DFT results

Crystal, System, Theory, Remark, Result
bare (111) facet of Cu2O, "ligand transfer O* + SOCl2 → O-SOCl* + Cl*, which hands Cl to a top Cu atom (originally bonded to 1 O), cell area 1.24 nm²", rev-vdW-DF2//r2SCAN+rVV10, not checked against measurements; a higher saddle may lie on the way; a lower path may exist; the path was followed in a higher electronic state; the saddle covers only a later part of the step; the saddle covers only part of the step; the saddle may be that of another motion, reverse barrier 0.85 eV
regular C-C bond near the interface of SiO2 with the (0001) and (000-1) faces of 4H-SiC (model 4), "1.1 Å into the 4H-SiC from interface 1, the Si face, (0001), of 4H-SiC against SiO2, total charge +1, reaction: among the atoms of C-H-C, a step that breaks C-H and forms C-C and O-H", HISS, one path at one site in one model; a more direct path may be much lower; the products have a lower arrangement; not checked against measurements, reverse barrier 1.54 eV
host O atom near the interface of a-Al2O3 on a-InGaZnO4, "0.4 Å into the amorphous Al2O3 from interface 2, total charge +1, reaction: O-H → H on another O, sought towards the channel's middle", DFT-HSE06, one path at one site in one model; not checked against measurements, reverse barrier 0.88 eV
a Si dangling bond (backed by three O) near the interface of SiO2 on Si0.75Ge0.25(001) strained to Si, "3.6 Å into the amorphous SiO2 from interface 2, total charge 0, reaction: Si• + HCl → Si-Cl + H", r2SCAN+rVV10, "one path at one site in one model; the released atom ends up bonded, not free; an end point may not be fully relaxed; more than one step, with one saddle converged; not checked against measurements", reverse barrier 1.76 eV
"GaAs(110), with one OH on each top Ga and one H on each top As", "etch step *Ga + *OH + HI(g) → *Ga-I + H2O(g) (HI turning OH into H2O), 1.35 nm² cell", r2SCAN+rVV10, "not checked against measurements; a higher saddle may lie on the way; the saddle covers only a later part of the step; the saddle covers only part of the step; the surface is metastable, as it has a lower form", reverse barrier (from the adsorbed products) 0.56 eV
"aminated monoclinic HfO2(001), with 3.8 bridging NH2 and 3.8 bridging OH per nm²", "etch step *Hf + *OH + HCl(g) → *Hf-Cl + H2O(g) (HCl turning OH into H2O), 1.06 nm² cell", r2SCAN+rVV10, "not checked against measurements; other bonds change too; the surface is metastable, as it has a lower form", "reverse barrier (from the adsorbed products) 1.20 eV; overall barrier (largest rise from any state to a later one, desorption included) 2.23 eV"
an N dangling bond (backed by three Ga) near the interface of Si3N4 on the polar faces of GaN, "0.8 Å into the GaN from interface 2, the N face, (000-1), of GaN against Si3N4, total charge 0, reaction: N-H + H′2 → N-H′ + HH′", DFT-r2SCAN, "one path at one site in one model; an end point may not be fully relaxed; more than one step, with one saddle converged; not checked against measurements", reverse barrier 0.79 eV
•Si≡Si3 defect near the HfO2/Si(001) interface, "0.7 Å into the Si from interface 2, the lower (001) face of Si against HfO2, total charge +1, reaction: Si-H → bare Si + H in a nearby bond", HISS, "one path at one site in one model; the atom ends bonded to another, not bare; the products have a lower arrangement; a carrier stays in the bands, so the reacting atoms have another charge; the same calculation in HSE06 missed its lab check", reverse barrier 0.66 eV; reaction energy (final less initial state) 1.48 eV
"near-interfacial V_O in an amorphous Al2O3/In3GaZn2O8 bilayer, both layers amorphous", "6.6 Å into the amorphous In3GaZn2O8 from interface 2, total charge 0, reaction: the O vacancy + H2 → 2 H on its cations", r2SCAN+rVV10, "one path at one site in one model; the H2 is bound to the site; an end point may not be fully relaxed; more than one step, with one saddle converged; not checked against measurements", reverse barrier 1.02 eV
otherwise H-covered 4H-SiC(0001), "reaction SiCl3CH3(g) → SiCl2CH3* + Cl* (dissociative adsorption) at two neighbouring top atoms (bare Si and bare Si), 0.98 nm² cell", rev-vdW-DF2//r2SCAN+rVV10, r2SCAN+rVV10 missed its lab check on barriers; a spin crossing wasn't calculated, reverse barrier 2.29 eV
clean W(110), "reaction MoCl4* → MoCl3* + Cl* (further dissociation; following MoCl5 → MoCl4* + Cl*; the grafted Mo is bonded to four W of the surface), surface supercell of 1.13 nm²", rev-vdW-DF2//r2SCAN+rVV10, not checked against measurements; a structure isn't fully relaxed, reverse barrier 0.02 eV
near-interface Si dangling bond with three C back-bonds at Al2O3/4H-SiC(0001), "0.9 Å into the 4H-SiC from interface 1, the Si face, (0001), of 4H-SiC against Al2O3, total charge +1, reaction: among the atoms of Si-H + H in a bond of the channel, a step that breaks C-H, Si-H and Al-O and forms O-H", DFT-HSE06, "one path at one site in one model; a more direct path may be much lower; an end point may not be fully relaxed; more than one step, with one saddle converged; the path dips below its end; not checked against measurements", reverse barrier 1.70 eV
AlN(10-10) passivated with a single OH on every outermost Al and a single H on every outermost N, "etch step *Al + *OH + HBr(g) → *Al-Br + H2O(g) (HBr turning OH into H2O), in-plane cell area of 0.93 nm²", RPBE//r2SCAN+rVV10, "not checked against measurements; a barrierless path may exist; a higher saddle may lie on the way; the saddle covers only a later part of the step; the saddle covers only part of the step; the surface is metastable, as it has a lower form", reverse barrier (from the adsorbed products) 0.77 eV
oxygen vacancy (V_O) in the vicinity of the GeO2/Ge(001) interface, "0.6 Å into the amorphous GeO2 from interface 1, total charge 0, reaction: Ge-Ge + HF → Ge-F + H-Ge", HISS, one path at one site in one model; the bonds that change differ from those named; may include a change elsewhere in the stack; the products have a lower arrangement; not checked against measurements, reverse barrier 2.06 eV; reaction energy (final less initial state) -0.88 eV
β-Si3N4(0001) with 6.0 × 10^14 cm⁻² NH2 and 6.0 × 10^14 cm⁻² NH, "etch step (*N)2(*NH)Si(NH2) + HI(g) → (*N)2(*NH)SiI + NH3(g) (HI replacing NH2), cell area 1.50 nm²", ωB97M-V//r2SCAN+rVV10, r2SCAN+rVV10 missed its lab check on barriers; a higher saddle may lie on the way; the saddle covers only a later part of the step; the saddle covers only part of the step; the saddle may be that of another motion, reverse barrier (from the adsorbed products) 1.35 eV
•Si≡Si3 defect near the Si2N2O/Si(001) interface, "1.0 Å into the Si from interface 2, total charge 0, reaction: Si• + H2 → Si-H + H", DFT-HSE06, "one path at one site in one model; the released atom ends up bonded, not free; an end point may not be fully relaxed; the path dips below its end; this method missed its lab check", reverse barrier 0.90 eV; reaction energy (final less initial state) -0.08 eV
regular Si-O bond near the boundary between an amorphous SiO2 layer and its amorphous InGaZnO4 underlayer (model 2), "2.1 Å into the amorphous SiO2 from interface 1, total charge 0, reaction: Si-O + a free H atom → Si• + H-O", RPBE, "one path at one site in one model; an end point may not be fully relaxed; a higher saddle may be missing; more than one step, with one saddle converged; the path dips below its end; not checked against measurements", reverse barrier 0.52 eV
N dangling bond (backed by two Si) near the interface of Si3N4 on the polar faces of Al0.25Ga0.75N, "2.4 Å into the amorphous Si3N4 from interface 2, the N face, (000-1), of Al0.25Ga0.75N against Si3N4, total charge 0, reaction: N• + H2 → N-H + H", RPBE, one path at one site in one model; an end point may not be fully relaxed; the end differs between HSE06 and r2SCAN; not checked against measurements, reverse barrier 0.74 eV; reaction energy (final less initial state) 0.14 eV
"near-interfacial V_O in an amorphous HfO2/In3GaZn2O8 bilayer, both layers amorphous", "0.5 Å into the amorphous In3GaZn2O8 from interface 2, total charge +1, reaction: H in the O vacancy → the vacancy + H on a nearby anion", HISS, one path at one site in one model; the products have a lower arrangement; not checked against measurements, reverse barrier 0.53 eV; reaction energy (final less initial state) 1.16 eV
"Si0.5Ge0.5(100)-(2×1), with one Cl on each dimer atom", "etch step (*Ge)SiCl3 → *GeCl + SiCl2(g) (SiCl2 leaving; once the site has reacted with 2 HCl), at the Si that starts bonded to Cl at 2.03, Cl at 2.03, Cl at 2.04 and Ge at 2.43 Å, whose 2.03 Å bond breaks, whose 2.43 Å bond breaks, 1.22 nm² cell", RPBE//r2SCAN+rVV10, r2SCAN+rVV10 missed its lab check on barriers; includes the strain of a crowded layer; may include the relief of strain in an etched pit; one random arrangement of the alloy, reverse barrier (from the adsorbed products) 0.71 eV
a Ga dangling bond (backed by three N) near the interface of SiO2 on the polar faces of Al0.25Ga0.75N, "0.6 Å into the Al0.25Ga0.75N from interface 1, the metal face, (0001), of Al0.25Ga0.75N against SiO2, total charge 0, reaction: Ga• + H2O → Ga-OH + H", RPBE, "one path at one site in one model; the released atom ends up bonded, not free; may include a change elsewhere in the stack; the products have a lower arrangement; not checked against measurements", reverse barrier 0.04 eV
"H-passivated Si0.25Ge0.75(001)-2×1, except at the reaction site", "reaction Ge2H6(g) → GeH3* + GeH3* (dissociative adsorption) at the two atoms of one dimer (bare Si and bare Si), surface supercell of 2.51 nm²", r2SCAN+rVV10, this method missed its lab check on barriers; a lower path may exist; one random arrangement of the alloy; other bonds change too; the product isn't quite the equation's, reverse barrier 1.42 eV
"near-interfacial V_O in an amorphous HfO2/InGaZn4O7 bilayer, both layers amorphous", "1.8 Å into the amorphous HfO2 from interface 2, total charge +2, reaction: H in the O vacancy + H on a nearby anion → the vacancy + H2", DFT-HSE06, one path at one site in one model; the products have a lower arrangement; not checked against measurements, reverse barrier 0.65 eV; reaction energy (final less initial state) 0.43 eV
Ag(111) + 3.5 Cl nm⁻² (terrace), "etch step *AgCl + *Cl → AgCl2(g) (the Ag is an adatom, and takes Cl from the terrace), cell area 1.15 nm²", rev-vdW-DF2//r2SCAN+rVV10, not checked against measurements; the product is barely a minimum, reverse barrier (from the adsorbed products) 0.03 eV